Relaxed structures from a DFT study of Ga on Ge's site next to a vacancy of Ge in Ge (Fd-3m); at the measured lattice

They can include metastable forms, forms that only their symmetry keeps from distorting, and reference structures, such as a clean host or a free molecule. Many lattices were held, and may come from another functional. Learned potentials proposed many of the starting structures, and made any amorphous part.

A supercell with the defect (1 Ga and 214 Ge atoms, charge -1), relaxed in r2SCAN:
215
Lattice="-16.9712 0.0001 0 -0.0001 16.9732 0 0 0 -16.9735" pbc="T T T"
Ge -16.261 0.704 -16.279
Ge -10.606 0.711 -16.261
Ge -4.948 0.716 -16.27
Ge -13.438 3.549 -16.263
Ge -7.779 3.548 -16.255
Ge -10.612 6.38 -16.256
Ge -10.608 12.019 -16.27
Ge -13.435 14.846 -16.266
Ge -7.773 14.849 -16.264
Ge -2.11 14.845 -16.259
Ge -2.119 3.558 -16.241
Ge -16.275 6.382 -16.245
Ge -4.938 6.376 -16.248
Ge -13.458 9.206 -16.244
Ge -7.744 9.193 -16.229
Ge -2.119 9.195 -16.236
Ge -16.264 12.027 -16.249
Ge -4.935 12.01 -16.247
Ge -12.016 2.134 -14.85
Ge -0.702 2.116 -14.86
Ge -9.198 10.599 -14.854
Ge -6.352 13.434 -14.85
Ge -14.844 16.273 -14.857
Ge -3.53 16.275 -14.865
Ge -6.36 2.128 -14.848
Ge -14.853 4.96 -14.849
Ge -9.19 4.968 -14.844
Ge -3.527 4.984 -14.812
Ge -12.035 7.787 -14.844
Ge -6.295 7.79 -14.786
Ge -0.693 7.801 -14.806
Ge -14.888 10.597 -14.814
Ge -3.504 10.624 -14.804
Ge -12.022 13.428 -14.849
Ge -0.713 13.43 -14.833
Ge -9.188 16.265 -14.849
Ge -13.422 0.704 -13.44
Ge -7.782 0.718 -13.432
Ge -2.118 0.706 -13.435
Ge -16.257 3.524 -13.444
Ge -4.942 3.543 -13.427
Ge -10.61 3.554 -13.43
Ge -13.459 6.383 -13.426
Ge -7.763 6.376 -13.423
Ge -2.127 6.425 -13.359
Ge -10.617 9.195 -13.426
Ge -13.453 12.026 -13.438
Ge -7.776 12.01 -13.449
Ge -2.035 11.975 -13.373
Ge -10.601 14.84 -13.437
Ge -16.255 14.852 -13.446
Ge -4.94 14.865 -13.45
Ge -4.82 9.178 -13.317
Ge -16.362 9.283 -13.34
Ge -3.51 13.438 -12.07
Ge -14.841 2.116 -12.028
Ge -9.191 2.14 -12.018
Ge -3.526 2.123 -12.016
Ge -0.691 4.945 -12.036
Ge -12.033 4.967 -12.022
Ge -6.347 4.961 -12.014
Ge -14.898 7.802 -12.035
Ge -9.186 7.791 -12.015
Ge -12.041 10.609 -12.023
Ge -6.349 10.598 -12.039
Ge -14.869 13.428 -12.017
Ge -9.185 13.421 -12.025
Ge -12.014 16.258 -12.023
Ge -6.359 16.267 -12.029
Ge -0.704 16.256 -12.027
Ge -3.292 7.912 -11.731
Ge -0.995 10.375 -11.743
Ge -16.333 11.973 -10.697
Ge -4.921 12.022 -10.671
Ge -16.266 0.706 -10.612
Ge -10.614 0.718 -10.616
Ge -4.952 0.708 -10.607
Ge -7.772 3.547 -10.6
Ge -13.461 3.559 -10.61
Ge -2.125 3.554 -10.604
Ge -16.345 6.429 -10.599
Ge -10.614 6.376 -10.607
Ge -4.903 6.389 -10.622
Ge -13.466 9.196 -10.611
Ge -7.758 9.191 -10.601
Ge -10.612 12.01 -10.612
Ge -13.443 14.844 -10.619
Ge -7.775 14.845 -10.617
Ge -2.121 14.839 -10.61
Ge -1.008 7.915 -9.437
Ge -12.031 2.137 -9.197
Ge -6.375 2.111 -9.189
Ge -0.713 2.123 -9.203
Ge -3.555 4.94 -9.173
Ge -14.89 4.985 -9.203
Ge -9.206 4.952 -9.194
Ge -6.364 7.744 -9.194
Ge -12.035 7.792 -9.204
Ge -14.9 10.623 -9.227
Ge -9.185 10.604 -9.201
Ge -12.032 13.428 -9.203
Ge -6.34 13.421 -9.212
Ge -0.662 13.437 -9.221
Ge -14.837 16.274 -9.2
Ge -9.202 16.258 -9.2
Ge -3.527 16.265 -9.203
Ga -3.625 10.7 -9.108
Ge -16.385 9.177 -7.909
Ge -13.431 0.715 -7.782
Ge -7.79 0.694 -7.778
Ge -2.123 0.708 -7.778
Ge -16.275 3.544 -7.787
Ge -10.622 3.543 -7.78
Ge -4.958 3.515 -7.772
Ge -13.454 6.376 -7.79
Ge -7.789 6.352 -7.778
Ge -2.105 6.387 -7.824
Ge -4.929 9.139 -7.8
Ge -10.61 9.193 -7.787
Ge -13.456 12.01 -7.795
Ge -7.761 12.013 -7.788
Ge -2.06 12.021 -7.808
Ge -10.611 14.834 -7.786
Ge -4.94 14.844 -7.789
Ge -16.252 14.864 -7.791
Ge -14.852 2.127 -6.37
Ge -9.2 2.124 -6.367
Ge -3.541 2.111 -6.354
Ge -6.367 4.942 -6.362
Ge -12.035 4.962 -6.368
Ge -0.716 4.959 -6.381
Ge -3.536 7.743 -6.365
Ge -14.917 7.79 -6.435
Ge -9.195 7.78 -6.37
Ge -12.033 10.604 -6.378
Ge -6.343 10.584 -6.386
Ge -0.692 10.598 -6.381
Ge -14.852 13.433 -6.378
Ge -9.185 13.422 -6.374
Ge -3.518 13.422 -6.389
Ge -12.018 16.259 -6.372
Ge -6.361 16.252 -6.369
Ge -0.701 16.266 -6.371
Ge -10.612 0.707 -4.952
Ge -2.131 3.547 -4.957
Ge -16.277 6.376 -4.966
Ge -10.617 6.376 -4.951
Ge -13.473 9.193 -4.984
Ge -7.772 9.189 -4.956
Ge -2.129 9.191 -4.971
Ge -16.253 12.009 -4.954
Ge -10.608 12.012 -4.958
Ge -4.942 12.013 -4.968
Ge -13.438 14.848 -4.957
Ge -7.778 14.84 -4.952
Ge -2.114 14.845 -4.954
Ge -16.269 0.717 -4.948
Ge -4.952 0.694 -4.939
Ge -13.447 3.548 -4.95
Ge -7.786 3.536 -4.943
Ge -4.951 6.352 -4.939
Ge -12.026 2.127 -3.539
Ge -6.363 2.124 -3.529
Ge -0.712 2.139 -3.539
Ge -14.857 4.968 -3.539
Ge -9.197 4.96 -3.532
Ge -3.536 4.951 -3.523
Ge -12.039 7.784 -3.546
Ge -6.359 7.78 -3.534
Ge -0.715 7.791 -3.543
Ge -14.848 10.6 -3.532
Ge -9.19 10.598 -3.539
Ge -3.529 10.604 -3.544
Ge -12.017 13.431 -3.543
Ge -6.356 13.422 -3.544
Ge -0.705 13.421 -3.544
Ge -14.853 16.264 -3.541
Ge -9.189 16.264 -3.54
Ge -3.53 16.258 -3.527
Ge -13.441 0.711 -2.122
Ge -7.777 0.707 -2.117
Ge -2.114 0.718 -2.115
Ge -10.611 3.544 -2.117
Ge -4.95 3.543 -2.107
Ge -16.271 3.554 -2.119
Ge -13.446 6.38 -2.116
Ge -7.778 6.376 -2.111
Ge -2.122 6.375 -2.116
Ge -16.276 9.196 -2.112
Ge -10.614 9.202 -2.114
Ge -4.943 9.193 -2.118
Ge -13.431 12.019 -2.121
Ge -7.772 12.012 -2.121
Ge -2.118 12.011 -2.116
Ge -16.264 14.84 -2.128
Ge -4.944 14.835 -2.118
Ge -10.606 14.851 -2.123
Ge -14.851 2.134 -0.712
Ge -9.19 2.127 -0.703
Ge -3.533 2.137 -0.697
Ge -12.022 4.963 -0.706
Ge -6.362 4.961 -0.693
Ge -0.708 4.967 -0.696
Ge -14.857 7.788 -0.695
Ge -9.183 7.783 -0.689
Ge -3.525 7.791 -0.694
Ge -12.033 10.603 -0.696
Ge -6.352 10.604 -0.696
Ge -0.707 10.609 -0.687
Ge -14.852 13.428 -0.708
Ge -9.187 13.431 -0.711
Ge -3.526 13.428 -0.697
Ge -12.022 16.267 -0.707
Ge -6.358 16.26 -0.711
Ge -0.707 16.258 -0.715
